At the HSE06 hybrid DFT level, the B_C-Mg_Si complex in 4H-silicon carbide (No. 186) (C k site and Si k site, total magnetization 0 μB at defect charge -1 and 1 μB at -2, relaxed to a metastable local minimum at charge -1) (remark: such values missed their lab check) shows a FWHM at 0 K of the luminescence from electron capture by a centre of charge -1 of 0.43 eV and an emission FWHM at 0 K for hole capture in charge state -2 of 0.40 eV.